First-principles data

| Formula | Symmetry | System | Method | Remark | Result |
|---|---|---|---|---|---|
| MnIr7 | Fm-3m | - | PBEsol | not the ground state | elastic constant C44 279.8 GPa; largest spin moment on one atom 2.392 μB; Poisson's ratio (Hill average) 0.222; longitudinal speed of sound in a polycrystal 5.585 km/s; transverse speed of sound in a polycrystal 3.340 km/s; elastic Debye temperature 459.2 K |
| trigonal As₄BGaIn₂ | P3m1, no. 156 | - | PBEsol | - | volume 23.0 Å³ per atom |
| orthorhombic AuLaSe₂ | Pnnm, no. 58 | with the lattice vectors of LaAuS₂ | HSE06 | - | computed smallest direct gap 2.114 eV |
| Ir4Ga4AlB | C2/m | - | r²SCAN | - | volume 14.5 Å³ per atom |
| YCuNiGe2 | I-4m2 | - | LDA | - | density of states within about 0.2 eV of the Fermi level 0.395 states/eV per atom |
| tetragonal AlLa₂Rh₂Si | P4mm, no. 99 | - | PBEsol | without LO-TO splitting | highest zone-center phonon frequency 333 cm⁻¹ |
| tetragonal Lu₂MgOY | P4/mmm, no. 123 | with the lattice vectors of MgYSc₂O | HSEsol | - | density of states within about 0.2 eV of the Fermi level 0.386 states/eV per atom |
| trigonal Br₆Li₂Te | P3̄1m, no. 162 | - | r2SCAN+D3(BJ) | doubtful | mean electron effective mass 0.73 electron masses |